First-principles data

| Formula | Symmetry | Theory | net magnetization [μB per atom] |
|---|---|---|---|
| ordered Ba₀.₅Ca₀.₅As | P6̄2m | r²SCAN+rVV10 | 0.00 |
| SrMgIn4P4 | R-3m | DFT (PBE) | 0.00 |
| Cs5KAs2 | P4/mmm | r²SCAN+rVV10 | 0.00 |
| HfGe | Cmcm | DFT (PBEsol) | 0.00 |
| LaB₂C₄ | Cmmm | r2SCAN meta-GGA | 0.00 |
| SrIrGe₂ | Cmcm | r2SCAN meta-GGA | 0.00 |
| Li₂OsGa₂ | R3̄m | r2SCAN meta-GGA | 0.00 |
| YPt | Cmcm | r2SCAN meta-GGA | 0.00 |